First-principles data

According to r2SCAN+rVV10, the reaction Cl* + H* → HCl(g) (recombinative desorption) at the two atoms of one dimer (Si-Cl and Si-H) on otherwise H-covered Si(001)-2×1, calculated in a cell of four dimers (1.18 nm² surface cell) has a zero-point correction to the reaction energy (to the separated products) of -0.08 eV.